First-principles data

V₅Pd (1 0 0) in C2/m, No. 12, 4.4 Å thin film
functional: DFT-PBEsol
magnetic moment: 0.70 μB per atom